Simulation summary

EV93 gives orthorhombic SrHfS3 [Cmcm, #63] a direction-averaged hole mass mh (harmonic mean) of 0.754 m_e.